| Formula | Symmetry | Method | Volume [Å³ per atom] |
|---|---|---|---|
| Au₂Pb₄Sr₃ | C2/m, #12 | r2SCAN | 30.6 |